With MS1, we obtain for Cd₂InBiO₆ (space group R3) a CBM effective mass of 0.13 m0. With GLLB-SC, we obtain for V₂MoO₈ (space group Cmm2) (ε_biax = -1% in the (001) plane) a theoretical band gap E_g of 2.59 eV.